First-principles data

[HSE06+D3] ordered Mo₀.₂₅W₀.₇₅S₃ in P4 (remark: doubtful: the cell and its end members may not have kept one structure): energy of mixing ΔE_mix (reference states: WS₃ and MoS₃, both in space group P4/ncc) = -1.253 meV per atom